Computed values

We ran r²SCAN+rVV10 on Cu_4/IrO2(110) (clean surface) (lowest in energy among the heaped or upright isomers) (remark: may include a change of the surface itself; the thin slab distorts) and found that its smallest Cu-Cu separation within the cluster is 2.28 Å, its nearest-neighbour distance to surface O is 1.88 Å, its Q_Bader of the cluster is 1.41 e, its m_s of the cluster (Hirshfeld, net) is 0.0 Bohr magnetons and its binding energy of the cluster to the surface, relative to the free cluster in the same frozen geometry (positive if bound) is 8.20 eV.